Task: estimate the HISS+SOC result for monoclinic Sb$_{4}$S$_{2}$SeTe$_{3}$ in Cm, no. 8.
Answer: calculated smallest direct gap 0.783 eV

Q: What does PBEsol give for LaAgMoWO8 in I-4?
A: The formation energy is -2.2 eV per atom.

Q: What does r2SCAN give for tetragonal MgNiSi in P4/nmm, no. 129?
A: The density of states within about 0.4 eV of the Fermi level is 0.497 states/eV per atom.

Q: What does revTPSS give for monoclinic Si$_{2}$SO$_{3}$ in C2, no. 5?
A: The volume is 17 Å³ per atom.

Task: estimate the BEEF-vdW result for Ta substituting for Ga in B2 CoGa in Pm-3m (1 in 16) (remark: doubtful: it includes the strain energy of another functional's geometry).
Answer: substitution energy -0.4 eV

Task: estimate the HISS+SOC result for the (010) face of monoclinic BaLaAgS$_{3}$ in P2$_{1}$/m, no. 11 (8.5 Å film).
Answer: ionization potential 5.4 eV

Q: What does HISS give for the (010) face of monoclinic Ni$_{2}$AlP in P2$_{1}$/c, no. 14 (8.2 Å film) (remark: doubtful: it includes the strain energy of another functional's geometry)?
A: The surface energy is 1.6 J/m².

Q: What does PBEsol give for a Re dopant on a Hf site ($\mathrm{Re_{Hf}}$) in AlB2-type HfB$_{2}$ (1 in 8)?
A: The substitution energy is 3.7 eV.

Task: estimate the r²SCAN+SOC result for Pd substituting for Ni (4-fold site) in Sr2RhNi3Sb4 in C222 (1 in 9).
Answer: density of states within about 0.4 eV of the Fermi level 0.572 states/eV per atom

Task: estimate the PBEsol result for the (11-20) face of trigonal RbMnVBr$_{6}$ in P312, no. 149 (10.0 Å film).
Answer: calculated band gap 0.0 eV

Task: estimate the r2SCAN result for monoclinic PtTa$_{2}$Te$_{3}$Se$_{3}$ in Cm, no. 8 (remark: doubtful: it includes the strain energy of another functional's geometry).
Answer: formation energy -0.6 eV per atom

Q: What does SCAN give for a neutral B vacancy (site 2 of 2) in YbAl3B4O12 in R32 (40-atom cell, from the pure elements) (remark: doubtful: it includes the strain energy of another functional's geometry)?
A: The formation energy is 10.7 eV.

Q: What does PET-MAD-S 1.6 (machine-learned potential) give for monoclinic Mg$_{4}$Ag$_{6}$InHg in P2/m, no. 10?
A: The volume is 18 Å³ per atom.

Task: estimate the r²SCAN+rVV10 result for the (001) face of monoclinic CoGeO$_{3}$ (4.9 Å film).
Answer: net magnetic moment 0.6 μB per atom

Q: What does PBEsol give for a neutral Nb antisite on the Ir site ($\mathrm{Nb_{Ir}}$) (next to 11 Ir and 1 Nb) in tetragonal NbIr$_{8}$ in I4/mmm, no. 139 (27-atom cell)?
A: The density of states within about 0.4 eV of the Fermi level is 0.890 states/eV per atom.

Q: What does r2SCAN give for a Ra dopant on a Cs site ($\mathrm{Ra_{Cs}}$) in cubic CsK$_{2}$Sb in Fm-3m, no. 225 (1 in 8)?
A: The lattice constant a is 8.643 Å, the mean distance from the doped site to its 8 nearest neighbours is 3.845 Å and the change in volume per atom is -0.096 %.

Q: What does r2SCAN give for triclinic K$_{2}$Sb$_{2}$SSe$_{3}$ in P1, no. 1?
A: The formation energy is -0.8 eV per atom.

Q: What does PBEsol give for a (110) film of Mn$_{2}$FeGe (about 8 Å thick, with V for the outermost Mn)?
A: The mean distance to the nearest neighbour is 2.387 Å, the height between the outermost atoms is 6.543 Å and the distance from a replaced site to the nearest atom of the rest of the film is 2.353 Å.

Task: estimate the r²SCAN+rVV10 result for the (101) face of tetragonal Mg$_{5}$Ni in P4/mmm, no. 123 (9.0 Å film).
Answer: surface energy 1.0 J/m²

Task: estimate the r2SCAN result for a Cu dopant on a Zn site ($\mathrm{Cu_{Zn}}$) in monoclinic Zr$_{3}$Pd$_{3}$Zn$_{2}$Al in Cm, no. 8 (1 in 12).
Answer: density of states within about 0.4 eV of the Fermi level 0.627 states/eV per atom

Q: What does PBEsol give for orthorhombic TiTa$_{2}$Mo in Immm, no. 71?
A: The transverse speed of sound in a polycrystal is 2.401 km/s and the elastic Debye temperature is 313.6 K.

Q: What does rVV10 give for La substituting for Hf in HfCl2Br2 in P2/c (1 in 6)?
A: The substitution energy is 0.1 eV.

Task: estimate the HSEsol result for a sheet of rhombohedral Na$_{2}$ZrCl$_{6}$ in R-3, no. 148 (2 layers).
Answer: calculated smallest direct gap 5.122 eV and hole mass (harmonic mean over directions) 4.590 m_e

Q: What does r2SCAN give for SrCuTeO6 in P312?
A: The density of states within about 0.4 eV of the Fermi level is 0.286 states/eV per atom, the spin polarisation near the Fermi level is 92.16 % and the largest spin moment on one atom is 0.543 μB.

Task: estimate the PBEsol result for tetragonal LaMnTiGe$_{2}$ in I-4m2, no. 119.
Answer: lattice constant a 4.066 Å, lattice constant c 11.35 Å, density 6.851 g/cm³, mean distance to the nearest neighbour 2.661 Å and shortest distance between two atoms 2.534 Å

Q: What does HSE06 give for a neutral Te interstitial in Li2YBiTe4 in P2/m (32-atom cell)?
A: The calculated widest gap near the Fermi level is 1.342 eV and the calculated gap between filled and empty levels is 1.342 eV.

Q: What does PBEsol give for orthorhombic MgP$_{2}$ in Pna2$_{1}$, no. 33?
A: The formation energy is -0.4 eV per atom.

Q: What does HSE06 give for monoclinic ordered AlP$_{0.4}$As$_{0.6}$ in C2, no. 5?
A: The calculated gap between filled and empty levels is 2.164 eV.

Q: What does WC give for a (100) film of Rh$_{3}$Sn$_{4}$ (about 12 Å thick, with Cu for the outermost Rh)?
A: The calculated band gap is 0.0 eV.

Q: What does PET-OMat-S (machine-learned potential) give for a Na dopant on a Sr site ($\mathrm{Na_{Sr}}$) in orthorhombic Sr$_{2}$Pd$_{4}$GeAs$_{3}$ in C222, no. 21 (1 in 6)?
A: The substitution energy is 1.8 eV.

Q: What does PET-OMat-S (machine-learned potential) give for the (110) face of orthorhombic MgSc$_{3}$Zn in Cmcm, no. 63 (9.1 Å film)?
A: The surface energy is 1.1 J/m².

Q: What does LDA give for a neutral vacancy on the Sr sublattice (site 2 of 2) in Sr4AuN2I in R-3m, rhombohedral (32-atom supercell)?
A: The net spin moment of the cell is 2 μB and the largest spin moment on one atom is 0.603 μB.